Simulation summary

At the the study of doping limits (r2SCAN, against HSE06's band edges) level, intermetallic BaCaSn (Pnma, orthorhombic) shows an n-type doping limit (E_CBM − EF) of -0.83 eV and a p-type Fermi-level pinning energy above the valence-band maximum of -0.42 eV.
At the the study of doping limits (r2SCAN+rVV10, against HSE06's band edges) level, the sodium indium sulfide NaInS2 (R-3m, rhombohedral) shows an n-type doping limit (E_CBM − EF) of 0.14 eV and a p-type Fermi-level pinning energy above the valence-band maximum of 0.50 eV.
At the the study of doping limits (r2SCAN, against HSE06's band edges) level, Sr14Sn3As12 (R3) shows an n-type doping limit (E_CBM − EF) of 0.51 eV and a p-type Fermi-level pinning energy above the valence-band maximum of -0.32 eV.
At the the study of doping limits (r2SCAN, against HSE06's band edges) level, Cd3ZnO4 (Pmn21) shows an n-type doping limit (E_CBM − EF) of -2.29 eV, a p-type Fermi-level pinning energy above the valence-band maximum of 0.36 eV and a lower of the n-type and p-type doping limits of -2.29 eV.
At the the study of doping limits (r2SCAN, against HSE06's band edges) level, ZnGaON (Pmc21, orthorhombic) shows an n-type doping limit (E_CBM − EF) of -0.38 eV and a p-type Fermi-level pinning energy above the valence-band maximum of 1.55 eV.
At the the study of doping limits (r2SCAN, against HSE06's band edges) level, stannite Cu2CdSiTe4 (I-42m, tetragonal) shows an n-type doping limit (E_CBM − EF) of 0.701 eV and a p-type Fermi-level pinning energy above the valence-band maximum of -0.05 eV.
At the the study of doping limits (r2SCAN, against HSE06's band edges) level, gallium sesquitelluride (Ga2Te3) (Cc, monoclinic) shows an n-type doping limit (E_CBM − EF) of 0.166 eV and a p-type Fermi-level pinning energy above the valence-band maximum of -0.18 eV.
According to the study of doping limits (r2SCAN+rVV10, against HSE06's band edges), the mercury cadmium selenide HgCd3Se4 (P-43m, cubic) has an n-type doping limit (E_CBM − EF) of -0.57 eV, a p-type Fermi-level pinning energy above the valence-band maximum of -0.10 eV and a lower of the n-type and p-type doping limits of -0.57 eV.
According to the study of doping limits (r2SCAN, against HSE06's band edges), Al2SiSe (I-42d) has an n-type doping limit (E_CBM − EF) of -0.09 eV, a p-type Fermi-level pinning energy above the valence-band maximum of 0.62 eV and a max(n-type doping limit below CBM, p-type doping limit above VBM) of 0.62 eV.
At the the study of doping limits (r2SCAN+rVV10, against HSE06's band edges) level, Ag2Al2TeS3 (C2, monoclinic) shows an n-type doping limit (E_CBM − EF) of 1.03 eV and a p-type Fermi-level pinning energy above the valence-band maximum of 0.16 eV.
At the the study of doping limits (r2SCAN, against HSE06's band edges) level, terbium pentaphosphide (TbP5) (P21/m, monoclinic) shows an n-type doping limit (E_CBM − EF) of -1.15 eV.
At the the study of doping limits (r2SCAN+rVV10, against HSE06's band edges) level, the rubidium copper tantalum telluride RbCu2TaTe4 (Ama2, orthorhombic) shows an n-type doping limit (E_CBM − EF) of 0.35 eV and a p-type Fermi-level pinning energy above the valence-band maximum of -0.31 eV.
According to the study of doping limits (r2SCAN+rVV10, against HSE06's band edges), SnBr2F2 (C2/c, monoclinic) has an n-type doping limit (E_CBM − EF) of 0.05 eV.
At the the study of doping limits (r2SCAN, against HSE06's band edges) level, the praseodymium rhenium oxide Pr3Re2O9 (P-1, triclinic) shows an n-type doping limit (E_CBM − EF) of -0.48 eV and a p-type Fermi-level pinning energy above the valence-band maximum of 0.07 eV.
According to the study of doping limits (r2SCAN, against HSE06's band edges), AlGeP (P3m1, trigonal) has an n-type doping limit (E_CBM − EF) of -0.36 eV.
According to the study of doping limits (r2SCAN, against HSE06's band edges), the calcium hafnium oxide Ca2HfO4 (Pbam, orthorhombic) has an n-type doping limit (E_CBM − EF) of 0.25 eV, a p-type Fermi-level pinning energy above the valence-band maximum of 1.47 eV and a lower of the n-type and p-type doping limits of 0.25 eV.